2H-MoS2 (space group P63/mmc), interstitial Pt by DD-RSH-CAM -> nearest-neighbor Pt-S distance (charge state 0) 2.18 Å